When La2SiO5(010) (P21/c) covered by Ta2N(0001) (P-31m) is calculated with r²SCAN+rVV10, the minimum distance across the interface d_min is 1.98 angstrom and the dipole potential step across the interface is 2.32 eV. When amorphous Nb0.8Y0.2O2.3 on GaN is calculated with r²SCAN with hybrid band edges (remark: a learned potential made the glass; this method failed a lab check: barrier for electrons), the conduction band offset (CBO, barrier for electrons) is 0.852 eV. When TiO2(110) (P42/mnm) covered by LuPO4(100) (I41/amd) is calculated with r²SCAN+rVV10, the ideal work of separation (W_sep) is 0.44 J m⁻², the minimum distance across the interface d_min is 2.24 angstrom and the dipole potential step across the interface is -0.31 eV. We ran r²SCAN+rVV10 on MoO2(100) (P42/mnm) covered by AlN(11-20) (P63mc) (remark: an idealized interface; this method failed its lab check) and found that its high-frequency (clamped-ion) inverse interface capacitance is 1.2 m²/F and its clamped-ion EOT penalty is 0.4 angstrom. We ran HSE06+SOC on In0.625Al0.375P/Al0.25Ga0.75As0.75P0.25 on AlP0.625Sb0.375(001) and found that its conduction band offset (second layer relative to the first layer) is -0.129 eV, its valence band offset (first layer relative to the second layer) is -0.499 eV, its computed band gap of the first layer is 2.242 eV and its computed band gap of the second layer is 1.613 eV. When Ir(111) (Fm-3m) covered by ZrO2(111) (Fm-3m) (distorted by relaxation) is calculated with r²SCAN+rVV10 (remark: it rests on a soft mode; an idealized interface; this method failed its lab check), the inverse interface capacitance 1/Ci (ions relaxed) is 0.5 m²/F and the ΔEOT in the static (relaxed-ion) limit is 0.2 angstrom. When SiO0.44N1.04 in contact with Ga2AsP is calculated with r²SCAN with hybrid band edges (remark: a learned potential made the glass; this method failed its lab check), the conduction band offset (CBO, barrier for electrons) is 2.354 eV and the valence band offset (VBO, barrier for holes) is 1.619 eV. We ran r²SCAN+rVV10 with HSE06 band edges on RhF3(10-14) (R-3c) with a RbBr(100) (Fm-3m) overlayer and found that its valence band offset (film relative to the substrate) is -0.63 eV and its conduction band offset (film relative to the substrate) is 1.53 eV. We ran r²SCAN on the TaNi2/Si(110) interface and found that its specific interfacial energy is -0.17 J m⁻². When Sc0.9B0.1O1.5 in contact with GaSb is calculated with dielectric-dependent PBE0 (remark: a learned potential made the glass; this method failed its lab check), the computed insulator bandgap Eg is 6.049 eV. We ran r²SCAN+rVV10 on Pt(111) on WSi-ended W5Si3-type W5Si3(110) and found that its film–substrate separation is 1.78 angstrom. We ran HSE on CdSnAs2(110) (I-42d) with an InP(110) (F-43m) overlayer (remark: not checked against measurements) and found that its valence band offset (film relative to the substrate) is -0.51 eV and its conduction band offset (film relative to the substrate) is 0.69 eV. When amorphous Ta0.8Sr0.2O2.2 on GaN is calculated with dielectric-dependent PBE0 (remark: a learned potential made the glass), the computed insulator bandgap Eg is 5.901 eV. When Pnma GeS(001) on P-3m1 Mg3Nb6O11(11-20) is calculated with r²SCAN+rVV10 with HSE06 band edges, the valence band offset (film relative to the substrate) is -0.48 eV and the conduction band offset (film relative to the substrate) is 0.03 eV. When the Pd5B2/AlGaAs2(001) interface is calculated with r²SCAN, the specific interfacial energy is 0.62 J m⁻². We ran dielectric-dependent PBE0 on amorphous Ga0.9Er0.1O1.09N0.27 on GaN (remark: a learned potential made the glass; 4f levels left out) and found that its computed insulator bandgap Eg is 3.889 eV. When the VPt2/InAlAs2(001) interface is calculated with r²SCAN with HSE06 band edges (remark: this method failed its lab check), the electron injection barrier is 0.69 eV and the hole injection barrier is 0.67 eV. When I41/amd BaCu2O2(001) on I-42m Cu2CdSnS4(001) is calculated with r²SCAN+rVV10, the ideal work of separation (W_sep) is 1.13 J m⁻², the minimum distance across the interface d_min is 1.90 angstrom and the dipole potential step across the interface is -1.50 eV. When Al(001)/Si(001) interface with Sb on the Si site (1.69×10¹⁴ per cm²) is calculated with r²SCAN (remark: the contact is strongly strained; a lone dopant may differ; an idealized interface; this method failed its lab check), the total energy with the impurity replacing Al in the interior of Al minus that with it at the main interface site is 1.62 eV. When Hf0.7Dy0.3O1.85 in contact with 4H-SiC is calculated with r²SCAN with hybrid band edges (remark: a learned potential made the glass; this method failed a lab check: barrier for electrons; 4f levels left out), the conduction band offset (CBO, barrier for electrons) is 0.754 eV. When AlGaAs (Al content 68.75%)/AlAsP (P content 18.75%), strained to GaAs (001) is calculated with HSE06+SOC, the conduction band offset (second layer relative to the first layer) is -0.254 eV, the valence band offset (first layer relative to the second layer) is 0.259 eV, the computed band gap of the first layer is 1.954 eV and the computed band gap of the second layer is 1.959 eV. We ran r²SCAN+rVV10 on P42/mnm SnO2(101) on P63/mmc WSe2(0001) and found that its ideal work of separation (W_sep) is 0.48 J m⁻², its minimum distance across the interface d_min is 2.88 angstrom and its dipole potential step across the interface is 0.82 eV. We ran r²SCAN with HSE06 band edges on the CuGa2/β-Ga2O3(100) interface (remark: this method failed its lab check) and found that its electron injection barrier is 0.34 eV and its hole injection barrier is 3.84 eV. We ran r²SCAN on the ZrSi2/Si(100) interface, with segregated Pd and found that its specific interfacial energy is 0.69 J m⁻².